Calculations on a shorted capacitor of wurtzite Al0.67Sc0.33N (0001) between Ti-ended TiN(111) electrodes (8 cation planes thick, ordered alloy with zigzag chains of the rarer cation, rock-salt TiN strained to fit the film, abrupt single-domain model, with Al in place of all the outermost cations at its top interface, polarized away from the top interface) with LDA on r2SCAN+rVV10 geometries (remark: not checked against measurements; the electrode is strained by up to 5.6%) yield an n-type Schottky barrier shift at the top interface with respect to the stoichiometric case of -0.08 eV.

Calculations on an orthorhombic (Pca2_1) Hf0.5Zr0.5O2(001) ferroelectric capacitor with Mo(110) electrodes at zero bias (8 cation planes thick, ordered alloy, bcc Mo strained to fit the film, abrupt single-domain model, polarization counted from cubic fluorite, with V in place of all the outermost cations and 1/2 O added for each outermost cation at its top interface, polarized toward the top interface) with PBEsol on r2SCAN+rVV10 geometries (remark: not checked against measurements; sensitive to spin) yield an n-type Schottky barrier shift at the top interface with respect to the stoichiometric case of 0.73 eV.

Calculations on an orthorhombic (Pca2_1) HfO2(001) ferroelectric capacitor with W(110) electrodes at zero bias (8 cation planes thick, bcc W strained to fit the film, abrupt single-domain model, polarization counted from cubic fluorite, with 1/2 O removed and 1/2 N added for each outermost cation at its top interface, polarized away from the top interface) with TASK on r2SCAN+rVV10 geometries (remark: not checked against measurements) yield an n-type Schottky barrier shift at the top interface with respect to the stoichiometric case of -0.07 eV.

With TASK on r2SCAN+rVV10 geometries, we obtain for an orthorhombic (Pca2_1) HfO2(001) ferroelectric capacitor with Mo(110) electrodes at zero bias (8 cation planes thick, bcc Mo strained to fit the film, abrupt single-domain model, polarization counted from cubic fluorite, with 1/2 O added and 1/2 H added for each outermost cation at its top interface, polarized away from the top interface) (remark: not checked against measurements) an n-type Schottky barrier shift at the top interface with respect to the stoichiometric case of 0.07 eV.

With LDA on r2SCAN+rVV10 geometries, we obtain for a shorted parallel-plate capacitor made of (0001)-oriented WZ AlN and (111)-oriented, titanium-terminated TiN electrodes (8 cation planes thick, rock-salt TiN strained to fit the film, abrupt single-domain model, with 2/3 N added for each outermost cation at its top interface, polarized toward the top interface) (remark: not checked against measurements; sensitive to spin in the reference capacitor) an n-type Schottky barrier shift at the top interface with respect to the stoichiometric case of 0.49 eV.

With RPBE on r2SCAN+rVV10 geometries, we obtain for an orthorhombic (Pca2_1) Hf0.5Zr0.5O2(111) ferroelectric capacitor with Ru(0001) electrodes at zero bias (6 cation planes thick, ordered alloy, hcp Ru strained to fit the film, abrupt single-domain model, polarization counted from cubic fluorite, with Sn in place of all the outermost cations at its top interface, polarized away from the top interface) (remark: not checked against measurements; the film became distorted at an interface) an n-type Schottky barrier shift at the top interface with respect to the stoichiometric case of 0.64 eV.

With r2SCAN+rVV10, we obtain for an orthorhombic (Pca2_1) Hf0.5Zr0.5O2(001) ferroelectric capacitor with W(110) electrodes at zero bias (8 cation planes thick, ordered alloy, bcc W strained to fit the film, single domain, polarization counted from cubic fluorite, with Ga in place of all the outermost cations and 1/2 O removed for each outermost cation at its top interface, polarized toward the top interface) (remark: not checked against measurements; an interface reacted) an n-type Schottky barrier shift at the top interface with respect to the stoichiometric case of -0.17 eV.

Calculations on a shorted metal-ferroelectric-metal structure of Pca2_1 Hf0.5Zr0.5O2(001) with N-terminated TiN(111) as top and bottom electrodes (8 cation planes thick, ordered alloy, rock-salt TiN strained to fit the film, abrupt single-domain model, polarization counted from cubic fluorite, with 1/2 O added and 1/2 H added for each outermost cation at its top interface, polarized toward the top interface) with LDA on r2SCAN+rVV10 geometries (remark: not checked against measurements; an electrode reconstructed; an electrode reconstructed in the reference capacitor) yield an n-type Schottky barrier shift at the top interface with respect to the stoichiometric case of -1.74 eV.

Calculations on a polar Pca2_1 Hf0.5Zr0.5O2(001) slab between two RuAl(110) electrodes held at the same potential (8 cation planes thick, ordered alloy, CsCl-type RuAl strained to fit the film, abrupt single-domain model, polarization counted from cubic fluorite, with 1/2 O removed and 1/2 N added for each outermost cation at its top interface, polarized toward the top interface) with TASK on r2SCAN+rVV10 geometries (remark: not checked against measurements) yield an n-type Schottky barrier shift at the top interface with respect to the stoichiometric case of -0.01 eV.